First-principles data

crystal, symmetry, system, method, remark, result
"short-circuited MIM structure (insulator: wurtzite AlN(0001), electrodes: TaC(110))", -, "8 cation layers, mismatch taken up by straining the rock-salt TaC, abrupt interfaces, no domain walls", r2SCAN+rVV10, not checked against measurements; an electrode reconstructed, out-of-plane electric field Ez inside the film (negative if antiparallel to P) -0.6 MV/cm
rutile SnO2, P42/mnm, "Ga on Sn's site next to interstitial H, charge +1, spin 1/2, about C1 symmetry, nucleus: Ga with 6 O at 1.88 to 2.25 Å, part of the defect, 2.25 Å from the atom with the most spin", HSE06, the isotropic part lacks core polarization, smallest-magnitude principal value of the ⁶⁹Ga hyperfine tensor -17.8 MHz; ⁶⁹Ga principal hyperfine coupling constant (second largest in magnitude) -18.5 MHz; gallium-69 hyperfine parameter along the principal axis of strongest coupling -19.2 MHz